Relaxed structures from a DFT study of RuO4 adsorbed on Ru(10-15) precovered with 8.9 CO per nm²

They can include metastable forms and reference structures, such as a clean host or a free molecule. Learned potentials proposed many of the starting structures, and made any amorphous part.

A slab (C12O16Ru81), relaxed in rev-vdW-DF2 with the first 40 atoms held:
109
Lattice="12.5651 0 0 -1.1695 10.7792 0 0 0 22.5" pbc="T T F"
Ru 6.883 0.747 6
Ru 6.591 3.442 6
Ru 6.299 6.136 6
Ru 6.006 8.831 6
Ru 0.308 0.034 6.134
Ru 0.016 2.728 6.134
Ru -0.276 5.423 6.134
Ru -0.569 8.118 6.134
Ru 4.544 1.856 6.804
Ru 4.252 4.551 6.804
Ru 3.96 7.246 6.804
Ru 3.667 9.941 6.804
Ru 10.535 1.143 6.937
Ru 10.242 3.838 6.937
Ru 9.95 6.533 6.937
Ru 9.657 9.227 6.937
Ru 2.498 0.271 7.607
Ru 2.205 2.966 7.607
Ru 1.913 5.661 7.607
Ru 1.621 8.355 7.607
Ru 8.196 2.252 7.741
Ru 7.903 4.947 7.741
Ru 7.611 7.642 7.741
Ru 7.318 10.337 7.741
Ru 0.159 1.381 8.411
Ru -0.134 4.075 8.411
Ru -0.426 6.77 8.411
Ru -0.718 9.465 8.411
Ru 6.149 0.667 8.544
Ru 5.857 3.362 8.544
Ru 5.564 6.057 8.544
Ru 5.272 8.752 8.544
Ru 10.385 2.49 9.214
Ru 10.092 5.185 9.214
Ru 9.8 7.88 9.214
Ru 9.508 10.574 9.214
Ru 3.81 1.777 9.348
Ru 3.518 4.471 9.348
Ru 3.225 7.166 9.348
Ru 2.933 9.861 9.348
Ru 8.361 0.908 10.008
Ru 8.049 3.601 9.998
Ru 7.776 6.303 10.015
Ru 7.484 8.992 10.02
Ru 1.765 0.19 10.122
Ru 1.475 2.896 10.118
Ru 1.185 5.572 10.112
Ru 0.892 8.276 10.118
Ru 5.975 2.007 10.77
Ru 5.68 4.71 10.768
Ru 5.407 7.41 10.796
Ru 5.129 10.1 10.782
Ru 11.965 1.305 10.915
Ru 11.656 3.994 10.939
Ru 11.372 6.677 10.911
Ru 11.092 9.381 10.922
Ru 3.952 0.433 11.625
Ru 3.65 3.114 11.619
Ru 3.365 5.824 11.666
Ru 3.081 8.54 11.664
Ru 9.632 2.379 11.776
Ru 9.331 5.133 11.775
Ru 9.028 7.804 11.767
Ru 8.738 10.488 11.773
Ru 1.547 1.541 12.337
Ru 1.026 6.881 12.328
Ru 0.669 9.616 12.344
Ru 7.586 0.896 12.444
Ru 7.338 3.526 12.53
Ru 1.231 4.218 12.464
Ru 6.995 6.176 12.474
Ru 6.712 8.882 12.46
Ru 11.31 8.029 13.146
Ru 10.981 10.732 13.146
Ru 11.886 2.572 13.164
Ru 11.601 5.421 13.162
Ru 5.317 1.978 13.432
Ru 5.046 4.663 13.351
Ru 4.855 7.324 13.402
Ru 4.57 10.049 13.386
C 3.389 1.818 13.515
C 2.59 6.871 13.504
C 2.63 9.717 13.474
O 8.563 2.326 13.647
O 8.301 4.971 13.636
C 9.03 10.622 13.845
C 9.464 7.757 13.909
O 2.468 1.637 14.308
Ru 9.89 3.804 14.319
O 1.687 9.672 14.266
C 1.54 4.269 14.353
C 5.772 5.971 14.742
O 2.991 6.993 14.65
C 5.528 8.877 14.745
O 11.107 2.508 14.86
O 10.824 5.308 14.864
O 8.835 7.628 14.887
C -0.473 7.848 14.9
O 8.432 10.638 14.853
C 0.113 0.047 14.997
C 5.606 0.639 14.971
C 5.245 3.304 14.952
O 1.72 4.312 15.49
O 6.278 6.03 15.796
O 6.046 8.872 15.795
O -0.032 7.737 15.954
O 0.391 0.123 16.106
O 5.601 0.572 16.137
O 5.12 3.422 16.109

A slab (C12O16Ru81), relaxed in rev-vdW-DF2 with the first 40 atoms held:
109
Lattice="12.5651 0 0 -1.1695 10.7792 0 0 0 22.5" pbc="T T F"
Ru 6.883 0.747 6
Ru 6.591 3.442 6
Ru 6.299 6.136 6
Ru 6.006 8.831 6
Ru 0.308 0.034 6.134
Ru 0.016 2.728 6.134
Ru -0.276 5.423 6.134
Ru -0.569 8.118 6.134
Ru 4.544 1.856 6.804
Ru 4.252 4.551 6.804
Ru 3.96 7.246 6.804
Ru 3.667 9.941 6.804
Ru 10.535 1.143 6.937
Ru 10.242 3.838 6.937
Ru 9.95 6.533 6.937
Ru 9.657 9.227 6.937
Ru 2.498 0.271 7.607
Ru 2.205 2.966 7.607
Ru 1.913 5.661 7.607
Ru 1.621 8.355 7.607
Ru 8.196 2.252 7.741
Ru 7.903 4.947 7.741
Ru 7.611 7.642 7.741
Ru 7.318 10.337 7.741
Ru 0.159 1.381 8.411
Ru -0.134 4.075 8.411
Ru -0.426 6.77 8.411
Ru -0.718 9.465 8.411
Ru 6.149 0.667 8.544
Ru 5.857 3.362 8.544
Ru 5.564 6.057 8.544
Ru 5.272 8.752 8.544
Ru 10.385 2.49 9.214
Ru 10.092 5.185 9.214
Ru 9.8 7.88 9.214
Ru 9.508 10.574 9.214
Ru 3.81 1.777 9.348
Ru 3.518 4.471 9.348
Ru 3.225 7.166 9.348
Ru 2.933 9.861 9.348
Ru 8.351 0.9 10.025
Ru 8.038 3.593 10.008
Ru 7.759 6.3 10.01
Ru 7.471 8.995 10.001
Ru 1.765 0.198 10.116
Ru 1.473 2.888 10.118
Ru 1.184 5.565 10.117
Ru 0.894 8.278 10.115
Ru 5.967 2.009 10.787
Ru 5.69 4.714 10.758
Ru 5.406 7.403 10.789
Ru 5.12 10.1 10.767
Ru 11.982 1.302 10.926
Ru 11.656 3.988 10.945
Ru 11.387 6.69 10.902
Ru 11.109 9.394 10.911
Ru 3.929 0.426 11.608
Ru 3.631 3.115 11.61
Ru 3.081 8.515 11.604
Ru 3.355 5.834 11.652
Ru 9.084 7.808 11.685
Ru 9.626 2.374 11.767
Ru 9.31 5.147 11.804
Ru 8.749 10.478 11.795
Ru 1.61 1.549 12.317
Ru 0.959 6.921 12.33
Ru 0.75 9.623 12.425
Ru 7.572 0.826 12.481
Ru 7.287 3.552 12.542
Ru 1.251 4.185 12.456
Ru 6.994 6.144 12.47
Ru 6.723 8.889 12.512
Ru 11.259 8.04 13.125
Ru 11.923 2.57 13.173
Ru 11.555 5.456 13.16
Ru 11.027 10.732 13.173
Ru 4.979 4.638 13.315
Ru 4.439 10.05 13.286
Ru 5.184 1.953 13.458
C 2.844 6.876 13.495
Ru 4.713 7.353 13.455
O 8.586 2.308 13.595
O 8.249 4.971 13.7
C 9.094 10.646 13.863
C 7.365 8.135 14.161
C 1.337 9.544 14.227
Ru 9.872 3.806 14.286
C 1.568 4.146 14.341
O 1.888 6.844 14.281
C 3.751 1.693 14.663
O 11.11 2.547 14.856
O 10.783 5.324 14.854
O 8.507 10.712 14.877
C 0.08 0.241 15.017
C 6.25 2.37 14.978
C 11.016 8.056 15.021
C 5.282 10.321 14.982
C 5.581 5.074 15.076
O 7.776 7.82 15.201
C 4.522 7.654 15.316
O 1.672 9.48 15.331
O 2.988 1.577 15.523
O 1.737 4.149 15.482
O 6.85 2.535 15.95
O 5.764 10.418 16.024
O 0.28 0.395 16.137
O 5.989 5.261 16.14
O 10.859 8.057 16.162
O 4.314 7.775 16.443

A slab (C12O16Ru81), relaxed in rev-vdW-DF2 with the first 40 atoms held:
109
Lattice="12.5651 0 0 -1.1695 10.7792 0 0 0 22.5" pbc="T T F"
Ru 6.883 0.747 6
Ru 6.591 3.442 6
Ru 6.299 6.136 6
Ru 6.006 8.831 6
Ru 0.308 0.034 6.134
Ru 0.016 2.728 6.134
Ru -0.276 5.423 6.134
Ru -0.569 8.118 6.134
Ru 4.544 1.856 6.804
Ru 4.252 4.551 6.804
Ru 3.96 7.246 6.804
Ru 3.667 9.941 6.804
Ru 10.535 1.143 6.937
Ru 10.242 3.838 6.937
Ru 9.95 6.533 6.937
Ru 9.657 9.227 6.937
Ru 2.498 0.271 7.607
Ru 2.205 2.966 7.607
Ru 1.913 5.661 7.607
Ru 1.621 8.355 7.607
Ru 8.196 2.252 7.741
Ru 7.903 4.947 7.741
Ru 7.611 7.642 7.741
Ru 7.318 10.337 7.741
Ru 0.159 1.381 8.411
Ru -0.134 4.075 8.411
Ru -0.426 6.77 8.411
Ru -0.718 9.465 8.411
Ru 6.149 0.667 8.544
Ru 5.857 3.362 8.544
Ru 5.564 6.057 8.544
Ru 5.272 8.752 8.544
Ru 10.385 2.49 9.214
Ru 10.092 5.185 9.214
Ru 9.8 7.88 9.214
Ru 9.508 10.574 9.214
Ru 3.81 1.777 9.348
Ru 3.518 4.471 9.348
Ru 3.225 7.166 9.348
Ru 2.933 9.861 9.348
Ru 8.364 0.907 10.007
Ru 8.044 3.599 10.003
Ru 7.771 6.301 10.017
Ru 7.48 8.99 10.022
Ru 1.766 0.191 10.116
Ru 1.467 2.891 10.112
Ru 1.177 5.572 10.114
Ru 0.887 8.277 10.127
Ru 5.967 2.006 10.759
Ru 5.687 4.715 10.755
Ru 5.403 7.406 10.794
Ru 5.137 10.091 10.784
Ru 11.972 1.304 10.923
Ru 11.659 3.992 10.94
Ru 11.372 6.675 10.917
Ru 11.096 9.389 10.926
Ru 3.952 0.424 11.629
Ru 3.64 3.114 11.568
Ru 3.358 5.818 11.629
Ru 3.081 8.524 11.639
Ru 9.625 2.385 11.78
Ru 9.32 5.124 11.773
Ru 9.025 7.802 11.769
Ru 8.728 10.49 11.787
Ru 1.03 6.887 12.333
Ru 7.58 0.907 12.44
Ru 1.612 1.549 12.408
Ru 0.681 9.639 12.355
Ru 1.255 4.22 12.468
Ru 6.987 6.182 12.485
Ru 6.71 8.851 12.46
Ru 7.285 3.501 12.558
Ru 11.314 8.03 13.146
Ru 11.899 2.576 13.167
Ru 11.601 5.413 13.162
Ru 10.972 10.73 13.166
Ru 4.987 4.623 13.324
Ru 5.288 1.955 13.358
Ru 4.827 7.314 13.395
Ru 4.57 10.069 13.392
C 2.575 7.032 13.51
C 2.615 9.925 13.487
O 8.275 4.952 13.626
O 8.534 2.332 13.676
C 8.968 10.606 13.82
C 9.477 7.742 13.915
C 2.116 1.629 14.246
Ru 9.883 3.784 14.299
C 1.533 4.455 14.346
O 1.692 9.75 14.285
C 5.687 5.902 14.746
O 2.981 7.123 14.655
C 6.092 0.78 14.836
C 5.453 8.848 14.765
O 8.381 10.612 14.836
O 11.108 2.494 14.854
C 4.986 3.28 14.878
O 10.803 5.292 14.855
O 8.841 7.606 14.889
C -0.42 7.79 14.87
C 11.292 10.632 15.058
O 2.373 1.655 15.37
O 1.682 4.593 15.48
O 6.168 5.947 15.812
O 5.943 8.82 15.827
O 6.507 0.862 15.926
O 0.049 7.657 15.91
O 4.774 3.302 16.03
O 11.406 10.6 16.199

A slab (C12O16Ru81), relaxed in rev-vdW-DF2 with the first 40 atoms held:
109
Lattice="12.5651 0 0 -1.1695 10.7792 0 0 0 22.5" pbc="T T F"
Ru 6.883 0.747 6
Ru 6.591 3.442 6
Ru 6.299 6.136 6
Ru 6.006 8.831 6
Ru 0.308 0.034 6.134
Ru 0.016 2.728 6.134
Ru -0.276 5.423 6.134
Ru -0.569 8.118 6.134
Ru 4.544 1.856 6.804
Ru 4.252 4.551 6.804
Ru 3.96 7.246 6.804
Ru 3.667 9.941 6.804
Ru 10.535 1.143 6.937
Ru 10.242 3.838 6.937
Ru 9.95 6.533 6.937
Ru 9.657 9.227 6.937
Ru 2.498 0.271 7.607
Ru 2.205 2.966 7.607
Ru 1.913 5.661 7.607
Ru 1.621 8.355 7.607
Ru 8.196 2.252 7.741
Ru 7.903 4.947 7.741
Ru 7.611 7.642 7.741
Ru 7.318 10.337 7.741
Ru 0.159 1.381 8.411
Ru -0.134 4.075 8.411
Ru -0.426 6.77 8.411
Ru -0.718 9.465 8.411
Ru 6.149 0.667 8.544
Ru 5.857 3.362 8.544
Ru 5.564 6.057 8.544
Ru 5.272 8.752 8.544
Ru 10.385 2.49 9.214
Ru 10.092 5.185 9.214
Ru 9.8 7.88 9.214
Ru 9.508 10.574 9.214
Ru 3.81 1.777 9.348
Ru 3.518 4.471 9.348
Ru 3.225 7.166 9.348
Ru 2.933 9.861 9.348
Ru 8.361 0.903 10.017
Ru 8.045 3.596 10.008
Ru 7.771 6.304 10.022
Ru 7.473 8.995 10.025
Ru 1.761 0.184 10.119
Ru 1.458 2.889 10.112
Ru 1.17 5.574 10.115
Ru 0.886 8.281 10.137
Ru 5.974 2.009 10.759
Ru 5.686 4.717 10.753
Ru 5.41 7.412 10.797
Ru 5.111 10.093 10.796
Ru 11.973 1.307 10.925
Ru 11.657 3.989 10.944
Ru 11.37 6.676 10.917
Ru 11.106 9.392 10.915
Ru 3.927 0.425 11.585
Ru 3.629 3.123 11.554
Ru 3.354 5.81 11.605
Ru 3.06 8.517 11.624
Ru 9.616 2.377 11.789
Ru 9.317 5.125 11.78
Ru 9.017 7.805 11.787
Ru 8.728 10.487 11.803
Ru 1.039 6.914 12.344
Ru 0.725 9.647 12.332
Ru 1.64 1.53 12.427
Ru 7.561 0.879 12.466
Ru 1.265 4.224 12.463
Ru 6.984 6.173 12.483
Ru 6.677 8.887 12.49
Ru 7.278 3.515 12.562
Ru 11.342 8.043 13.14
Ru 11.915 2.576 13.167
Ru 11.61 5.419 13.159
Ru 11.012 10.725 13.163
Ru 5.264 1.938 13.324
Ru 4.976 4.622 13.32
Ru 4.806 7.312 13.376
Ru 4.411 10.06 13.441
C 2.566 7.133 13.522
O 8.562 2.349 13.649
O 8.282 4.951 13.636
C 8.976 10.613 13.819
C 9.473 7.744 13.893
C 2.135 1.587 14.26
Ru 9.904 3.794 14.303
C 1.583 4.459 14.332
C 5.623 8.814 14.616
C 6.261 0.903 14.731
O 2.981 7.142 14.67
C 5.64 5.888 14.751
C 3.066 9.911 14.795
O 11.123 2.498 14.853
C 4.972 3.28 14.853
O 10.821 5.306 14.854
O 8.876 7.595 14.889
C -0.398 7.817 14.865
O 8.432 10.65 14.857
C 11.311 10.624 15.055
O 2.363 1.637 15.391
O 1.746 4.596 15.465
O 6.167 8.861 15.655
O 2.335 9.822 15.679
O 6.794 0.947 15.772
O 6.101 5.959 15.825
O 0.07 7.681 15.907
O 4.788 3.248 16.01
O 11.41 10.596 16.199

A slab (C12O16Ru81), relaxed in rev-vdW-DF2 with the first 40 atoms held:
109
Lattice="12.5651 0 0 -1.1695 10.7792 0 0 0 22.5" pbc="T T F"
Ru 6.883 0.747 6
Ru 6.591 3.442 6
Ru 6.299 6.136 6
Ru 6.006 8.831 6
Ru 0.308 0.034 6.134
Ru 0.016 2.728 6.134
Ru -0.276 5.423 6.134
Ru -0.569 8.118 6.134
Ru 4.544 1.856 6.804
Ru 4.252 4.551 6.804
Ru 3.96 7.246 6.804
Ru 3.667 9.941 6.804
Ru 10.535 1.143 6.937
Ru 10.242 3.838 6.937
Ru 9.95 6.533 6.937
Ru 9.657 9.227 6.937
Ru 2.498 0.271 7.607
Ru 2.205 2.966 7.607
Ru 1.913 5.661 7.607
Ru 1.621 8.355 7.607
Ru 8.196 2.252 7.741
Ru 7.903 4.947 7.741
Ru 7.611 7.642 7.741
Ru 7.318 10.337 7.741
Ru 0.159 1.381 8.411
Ru -0.134 4.075 8.411
Ru -0.426 6.77 8.411
Ru -0.718 9.465 8.411
Ru 6.149 0.667 8.544
Ru 5.857 3.362 8.544
Ru 5.564 6.057 8.544
Ru 5.272 8.752 8.544
Ru 10.385 2.49 9.214
Ru 10.092 5.185 9.214
Ru 9.8 7.88 9.214
Ru 9.508 10.574 9.214
Ru 3.81 1.777 9.348
Ru 3.518 4.471 9.348
Ru 3.225 7.166 9.348
Ru 2.933 9.861 9.348
Ru 8.361 0.904 10.012
Ru 8.047 3.599 9.999
Ru 7.773 6.304 10.017
Ru 7.485 8.991 10.025
Ru 1.759 0.188 10.119
Ru 1.466 2.893 10.121
Ru 1.174 5.572 10.115
Ru 0.886 8.275 10.112
Ru 5.982 2.01 10.763
Ru 5.68 4.709 10.764
Ru 5.414 7.41 10.791
Ru 5.112 10.095 10.796
Ru 11.969 1.297 10.917
Ru 11.656 3.995 10.94
Ru 11.376 6.684 10.915
Ru 11.093 9.383 10.93
Ru 3.934 0.424 11.608
Ru 3.633 3.122 11.58
Ru 3.355 5.814 11.634
Ru 3.077 8.525 11.617
Ru 9.617 2.377 11.78
Ru 9.33 5.132 11.777
Ru 9.024 7.799 11.783
Ru 8.741 10.485 11.776
Ru 1.569 1.538 12.348
Ru 1.037 6.903 12.333
Ru 0.736 9.618 12.418
Ru 7.58 0.852 12.459
Ru 7.328 3.545 12.527
Ru 1.241 4.218 12.46
Ru 6.987 6.157 12.473
Ru 6.686 8.927 12.476
Ru 11.893 2.574 13.16
Ru 11.608 5.422 13.162
Ru 11.303 8.03 13.161
Ru 10.983 10.732 13.164
Ru 5.012 4.657 13.335
Ru 5.292 1.946 13.376
Ru 4.819 7.328 13.379
Ru 4.535 10.049 13.361
C 2.597 6.976 13.506
C 3.389 1.681 13.555
O 8.561 2.323 13.632
O 8.294 4.965 13.651
C 9.039 10.622 13.849
C 9.402 7.744 13.869
C 1.542 9.658 14.133
Ru 9.889 3.801 14.306
C 1.576 4.296 14.343
O 2.464 1.632 14.357
C 5.716 5.925 14.743
O 2.993 7.041 14.66
C 5.513 8.809 14.689
C 6.098 0.777 14.824
O 8.424 10.634 14.848
O 11.11 2.514 14.855
C 5.115 3.293 14.902
O 10.821 5.305 14.857
O 8.802 7.613 14.868
C 0.043 0.085 15.028
C -0.649 7.849 14.976
O 2.037 9.69 15.179
O 1.759 4.353 15.479
O 6.201 6 15.805
O 6.005 8.841 15.753
O 6.504 0.783 15.92
O 0.269 0.177 16.149
O 4.94 3.342 16.058
O -0.306 7.737 16.066

A slab (C12O12Ru80), relaxed in rev-vdW-DF2 with the first 40 atoms held:
104
Lattice="12.5651 0 0 -1.1695 10.7792 0 0 0 22.5" pbc="T T F"
Ru 6.883 0.747 6
Ru 6.591 3.442 6
Ru 6.299 6.136 6
Ru 6.006 8.831 6
Ru 0.308 0.034 6.134
Ru 0.016 2.728 6.134
Ru -0.276 5.423 6.134
Ru -0.569 8.118 6.134
Ru 4.544 1.856 6.804
Ru 4.252 4.551 6.804
Ru 3.96 7.246 6.804
Ru 3.667 9.941 6.804
Ru 10.535 1.143 6.937
Ru 10.242 3.838 6.937
Ru 9.95 6.533 6.937
Ru 9.657 9.227 6.937
Ru 2.498 0.271 7.607
Ru 2.205 2.966 7.607
Ru 1.913 5.661 7.607
Ru 1.621 8.355 7.607
Ru 8.196 2.252 7.741
Ru 7.903 4.947 7.741
Ru 7.611 7.642 7.741
Ru 7.318 10.337 7.741
Ru 0.159 1.381 8.411
Ru -0.134 4.075 8.411
Ru -0.426 6.77 8.411
Ru -0.718 9.465 8.411
Ru 6.149 0.667 8.544
Ru 5.857 3.362 8.544
Ru 5.564 6.057 8.544
Ru 5.272 8.752 8.544
Ru 10.385 2.49 9.214
Ru 10.092 5.185 9.214
Ru 9.8 7.88 9.214
Ru 9.508 10.574 9.214
Ru 3.81 1.777 9.348
Ru 3.518 4.471 9.348
Ru 3.225 7.166 9.348
Ru 2.933 9.861 9.348
Ru 8.349 0.907 10.007
Ru 8.061 3.602 10.013
Ru 7.768 6.302 10.014
Ru 7.468 8.995 10.024
Ru 1.755 0.181 10.129
Ru 1.466 2.882 10.11
Ru 1.174 5.578 10.117
Ru 0.878 8.276 10.143
Ru 5.992 2.014 10.77
Ru 5.7 4.71 10.762
Ru 5.406 7.407 10.797
Ru 5.104 10.096 10.797
Ru 11.966 1.309 10.914
Ru 11.663 3.991 10.91
Ru 11.363 6.684 10.915
Ru 11.098 9.4 10.921
Ru 3.91 0.444 11.605
Ru 3.617 3.123 11.578
Ru 3.352 5.808 11.646
Ru 3.037 8.514 11.621
Ru 9.613 2.421 11.752
Ru 9.328 5.088 11.751
Ru 8.99 7.798 11.801
Ru 8.715 10.499 11.77
Ru 0.716 9.62 12.341
Ru 1.585 1.534 12.428
Ru 1.247 4.203 12.439
Ru 1.018 6.899 12.356
Ru 7.578 0.875 12.468
Ru 7.267 3.517 12.452
Ru 6.997 6.18 12.47
Ru 6.667 8.899 12.483
Ru 11.755 2.669 13.081
Ru 11.517 5.301 13.075
Ru 11.296 8.002 13.151
Ru 10.944 10.739 13.197
Ru 5.321 1.965 13.337
Ru 5.051 4.617 13.329
Ru 4.825 7.327 13.387
C 2.608 6.97 13.495
Ru 4.393 10.052 13.451
C 10.168 0.203 13.788
C 9.367 7.734 13.859
C 2.018 1.51 14.278
C 1.501 4.37 14.319
C 5.622 8.825 14.63
O 9.504 0.396 14.749
C 5.778 5.906 14.701
O 2.994 7.005 14.656
C 2.993 9.839 14.73
C 6.232 0.866 14.755
C -0.533 7.341 14.793
C 4.945 3.284 14.868
O 8.826 7.63 14.898
C 11.279 10.342 15.039
O 2.257 1.527 15.408
O 1.649 4.474 15.46
O 2.216 9.684 15.567
O 6.19 8.889 15.656
O 6.728 0.91 15.815
O 6.283 5.983 15.757
O -0.146 7.024 15.837
O 4.715 3.262 16.017
O 11.413 10.17 16.17
